Task: estimate the HSE06 result for CaCoF6 in R-3m (on the lattice of BaCoF6).
Answer: total magnetic moment per atom 0.62 μB per atom

Q: What does PBEsol give for La2NiGaO6 in #12 (collinear AFM, moments changing sign from one (001) plane to the next)?
A: The volume is 11.4 Å³/atom.

Task: estimate the LDA result for CdHg2ZnTe4 in #160 (remark: doubtful: it includes the strain energy of another functional's geometry).
Answer: formation energy per atom -0.12 eV per atom

Task: estimate the WC result for ScHfSb in #129.
Answer: density of states within about 0.2 eV of the Fermi energy 0.846 states/eV per atom

Task: estimate the PBEsol result for EuLiTeF in #129.
Answer: elastic constant C44 33.40 GPa, maximum site-projected spin moment 6.774 μ_B, Poisson's ratio (Voigt–Reuss–Hill average) 0.247, longitudinal sound velocity v_l (polycrystalline) 3.610 km s⁻¹, polycrystalline shear wave velocity 2.093 km s⁻¹ and Debye temperature from elastic constants 251.9 K

Task: estimate the revTPSS result for GaAl6Sb4As3 in #160 (+1.5% (0001) biaxial strain).
Answer: calculated energy band gap 0.41 eV

Task: estimate the HSE06+D3(BJ) result for C12H8N2Te4 in #2.
Answer: volume 12.5 Å³/atom

Task: estimate the PBEsol result for RbMgIrCl6 in #149.
Answer: static ε_r 5.3

Task: estimate the r²SCAN result for Y2InC in #194.
Answer: bulk modulus B 72 GPa

Q: What does optPBE-vdW give for La3NbO7 in Pnma (+1.2% biaxial strain in the (100) plane) (remark: doubtful)?
A: The electron effective mass m* is 1.56 m_e.

Q: What does GW (G0W0@PBE) give for GeSiO4 in #109 (+1.5% (001) biaxial strain)?
A: The calculated lowest direct bandgap is 5.489 eV.

Task: estimate the MACE-MPA-0 (machine-learned potential) result for ScIrCoB2 in #119.
Answer: bulk modulus B 187 GPa

Q: What does B3PW91 give for SbS2 in C2/m?
A: The calculated lowest direct bandgap is 2.415 eV.

Task: estimate the r²SCAN result for Co8InGeAl6 in Fmmm.
Answer: calculated energy band gap 0.00 eV

Task: estimate the PBEsol result for WRu6Al5 in #65.
Answer: bulk modulus B 240 GPa

Q: What does r²SCAN give for BaSrO2 in #123?
A: The Hill-averaged shear modulus G_H is 45.61 GPa, the polycrystalline Young's modulus (Hill) is 115.6 GPa, the elastic constant C11 is 141.9 GPa, the elastic constant C12 is 57.58 GPa and the elastic constant C13 is 48.61 GPa.

Q: What does optB86b-vdW give for PtTa2Te5Se in #8?
A: The density of states within about 0.2 eV of the Fermi energy is 0.237 states/eV per atom.

Q: What does r²SCAN give for CsRbCdNiF6 in #216 (collinear AFM, moments changing sign from one (111) plane to the next)?
A: The calculated density is 5.347 g/cc and the average nearest-neighbour interatomic distance is 2.251 Å.

Q: What does HSE06 give for Sr2Zn3Al5 in #115 (+1.5% (110) biaxial strain)?
A: The calculated energy band gap is 0.00 eV.

Q: What does r²SCAN give for WCo4NiSi9 in #160 (-2.4% axial strain in the [1-100] direction)?
A: The density of states within about 0.4 eV of the Fermi energy is 0.314 states/eV per atom, the energy difference ΔE with respect to the unstrained lattice is 5.972 meV per atom and the uniaxial normal stress (compression negative) is -6.062 GPa.

Q: What does PBEsol give for PbAg2GeS3Se in #4?
A: The volume is 22.6 Å³/atom.

Q: What does r²SCAN give for In2Ga3P5 in #8?
A: The volume is 22.3 Å³/atom.

Q: What does HSE06 give for Hf3Ru4Al in R-3m?
A: The bulk modulus B is 217 GPa.

Task: estimate the Stillinger-Weber (force field) result for CdHg2Zn2Te5 in #160.
Answer: volume 31.5 Å³/atom